First-principles data

monoclinic HfO2 [P21/c], Si on Hf's site next to Sr on Hf's site, charge -1, spin 1/2, about C1 symmetry, nucleus: Hf with 7 O at 1.99 to 2.27 Å, 2.16 Å from the atom with the most spin by PBEsol on HSE06 geometries (remark: this charge is never the stable one) → net spin on the atom (in its Voronoi cell) -0.009 electrons